First-principles data

According to r2SCAN, a pair made of Cl substituting for C and B substituting for Si (ClC–BSi) in 4H-SiC (4H polytype, charge +2, Cs symmetry) has a mean B–C distance (defect B to 3 C neighbours) of 1.645 Å and a net integrated spin magnetization of 0 μB.